| formula | space group | case | theory | remark | E_surf [J m⁻²] |
|---|---|---|---|---|---|
| Ca2BiF | P21/c | (100) surface, 8.8 Å film | r2SCAN+D3(BJ)-ATM | - | 0.58 |
| scandium(III) telluride | C2/m | (010) surface, d_slab = 12.2 Å | DFT-PBEsol | - | 0.40 |
| Hf2RuZn | P4/mmm | (110) surface, 13.6 Å film | hybrid DFT (HSE06) | doubtful: it includes the strain energy of another functional's geometry | 1.96 |
| Al₂GdSi₂ | P3̄m1 | (112̄0) surface, d_slab = 8.3 Å | DFT (r2SCAN) | doubtful: it includes the strain energy of another functional's geometry | 1.17 |
| YLa₄Mg₃ | P4/mmm | (110) surface, d_slab = 13.6 Å | DFT (r2SCAN) | - | 0.83 |
| SnPd₂Y | P6₃/mmc | (101̄0) surface, d_slab = 11.8 Å | hybrid DFT (HSE06) | doubtful: it includes the strain energy of another functional's geometry | 1.47 |
| CaPdCuGa | R3m | (11-20) surface, 17.1 Å film | DFT (LDA) | doubtful: it includes the strain energy of another functional's geometry | 1.25 |
| Al₂Ni | I4/mmm | (100) surface, d_slab = 8.0 Å | hybrid DFT (HSE06) | doubtful: it includes the strain energy of another functional's geometry | 1.66 |
| MnAgSe₂ | P3̄m1 | (101̄0) surface, d_slab = 13.0 Å | hybrid DFT (HSE06) | doubtful: it includes the strain energy of another functional's geometry | 0.30 |
| PdRb₂H₂ | I4/mmm | (001) surface, d_slab = 12.7 Å | DFT (r2SCAN) | - | 0.11 |
| orthorhombic dimolybdenum carbide | - | (110) surface, d_slab = 7.4 Å | HISS | doubtful: it includes the strain energy of another functional's geometry | 3.22 |
| AgPt₈ | P3̄1m | (0001) surface, d_slab = 13.6 Å | DFT (r2SCAN) | - | 1.58 |
| Ag5Cu4 | Fmmm | (010) surface, 6.1 Å film | DFT-PBEsol | - | 1.33 |
| SrMgLaIn | P4mm | (110) surface, 5.6 Å film | SevenNet-0 (machine-learned potential) | - | 0.39 |
| Ta₄HfSi₃ | I4/mcm | (100) surface, d_slab = 10.0 Å | DFT-PBEsol | - | 2.72 |
| Ga₂InAuLa | Imm2 | (100) surface, d_slab = 8.7 Å | PET-OMat-S (machine-learned potential) | - | 0.74 |
| CuAgSb | I4/mmm | (001) surface, d_slab = 12.6 Å | DFT (LDA) | doubtful: it includes the strain energy of another functional's geometry | 0.68 |
| Al₄RuSc₅ | P4/mmm | (110) surface, d_slab = 9.3 Å | DFT-PBEsol | - | 1.61 |
| SrLaNiO4 | I4mm | (100) surface, 9.5 Å film | optPBE-vdW | doubtful: it includes the strain energy of another functional's geometry | 1.32 |
| CuMgP | P4/nmm | (001) surface, d_slab = 18.3 Å | hybrid DFT (HSE06) | - | 0.80 |
| Fe4Co3 | I4/mmm | (100) surface, 7.0 Å film | DFT (r2SCAN) | - | 2.97 |
| AgIr₃Sc₄ | R3̄m | (112̄0) surface, d_slab = 11.4 Å | DFT (r2SCAN) | - | 1.60 |
| CuAuPt₄ | P4/mmm | (110) surface, d_slab = 7.8 Å | DFT-PBEsol | - | 2.00 |
| Sc3Rh2 | P-3m1 | (0001) surface, 16.6 Å film | DFT (LDA) | doubtful: it includes the strain energy of another functional's geometry | 1.15 |